Computed values

crystal	symmetry	system	functional	calculated band gap [eV]
orthorhombic Li3PO2F4	Ama2	-	HSE06	8.2
triclinic Pb(AsF6)F	P-1	-	HSE06	6.0
monoclinic V4Os2BeGe	Pm	-	r2SCAN	0.0
rutile nickel dioxide	-	spin-restricted	r²SCAN+rVV10	0.0
Sillén-type BaBiO2Br	Cmcm	-	r²SCAN+rVV10	3.6
tetragonal Na2MnSe4	I-42d	-	r2SCAN	0.7
cubic K2HgNiF6	Fm-3m	-	r²SCAN+U	2.3
tetragonal BaBeSe2	I-42d	-	HSE06	2.5
Li3TaSe4	P-43m	-	r²SCAN+rVV10	2.9
scheelite calcium tungstate	-	-	HSE06	5.7
tetragonal RbLaHf2O6	P4/nbm	-	r2SCAN	4.3
alpha-tantalum oxyphosphate	-	-	r2SCAN	4.4
tetragonal gold(I) chloride	P4_2/ncm	-	r²SCAN+D4	2.2
monoclinic LiTaOCl4	C2/m	-	HSE06	3.8
tetragonal Pd8In2Se	P4/mmm	-	r2SCAN	0.0
trigonal RbBi2IF6	P-3m1	-	HSE06	3.7